DFT results

Within PW91, Al<sub>2</sub>GaInS<sub>6</sub> [No. 146] is found to have a direction-averaged hole mass m<sub>h</sub> (harmonic mean) of 0.647 m_0. Within DFT-PBE, Pb<sub>3</sub>S<sub>2</sub>Se [No. 139] is found to have a direction-averaged hole mass m<sub>h</sub> (harmonic mean) of 0.126 m_0. Within DFT (LDA), ZrCa<sub>2</sub>GeO<sub>6</sub> [No. 38] is found to have a direction-averaged hole mass m<sub>h</sub> (harmonic mean) of 1.633 m_0. Within WC, ZnCdTe<sub>2</sub> [No. 156] is found to have a direction-averaged hole mass m<sub>h</sub> (harmonic mean) of 0.146 m_0. Within DFT-PBEsol, zinc diselenite [No. 15] (remark: doubtful) is found to have a direction-averaged hole mass m<sub>h</sub> (harmonic mean) of 1.820 m_0. Within DFT (LDA), NbTa<sub>3</sub>O<sub>10</sub> [No. 6] (ε<sub>biax</sub> = +1.6% in the (001) plane, all other strains zero) is found to have a direction-averaged hole mass m<sub>h</sub> (harmonic mean) of 2.105 m_0 and an average in-plane stress (tensile positive) of 6.891 GPa. PZT 50/50 [No. 87] was studied in WC, where its direction-averaged hole mass m<sub>h</sub> (harmonic mean) equals 0.750 m_0. ScCu2InO4 [C2/m] was studied in PBEsol+U (remark: doubtful), where its direction-averaged hole mass m<sub>h</sub> (harmonic mean) equals 2.990 m_0.